With r2SCAN meta-GGA, we obtain for NaPuBe2H8 (P-3, trigonal) a ⟨V_Bader⟩(Na) of 10.4 Å³, a ⟨V_Bader⟩(Pu) of 19.4 Å³, a ⟨V_Bader⟩(Be) of 2.1 Å³ and a ⟨V_Bader⟩(H) of 11.3 Å³.